Simulation summary

Formula  Symmetry  Case  Theory  Remark  E$_{vac}$ − E$_F$ [eV]
Ti$_4$In  -  (010)-cut slab, approximately 8 Å in thickness, {001}-oriented with respect to the parent tetragonal axes  r²SCAN  doubtful: the cells may be in different spin or electronic states, so their differences needn't come from the stated change  3.8
TiMnRhGe(110) surface  F$\bar{4}$3m, no. 216  12.6 Å thin film  rev-vdW-DF2  -  4.6
MgHf$_5$Ir$_6$(001) surface  Immm, no. 71  19.6 Å thin film  GGA-PBEsol  -  4.5
Mg2ZrTi  -  (110) film, about 8 Å thick, with Ag for the outermost Mg  HSE  doubtful: the cells may be in different spin or electronic states, so their differences needn't come from the stated change  3.4
Cu$_2$Sb$_2$Se$_5$  -  neutral Sb vacancy in a sheet, supercell of 36 atoms  OFR2  doubtful  5.4
HfZr$_2$Ag(110) surface  P4/mmm, no. 123  6.7 Å thin film  GGA-PBEsol  -  3.9
Hf$_2$TiIrO$_8$  -  (010)-cut slab, approximately 10 Å in thickness, {110}-oriented with respect to the parent tetragonal axes  GGA-PBEsol  -  5.6
Nb2MoZn  P4/mmm  (110) surface, 6.9 Å film  optB86b-vdW  -  4.7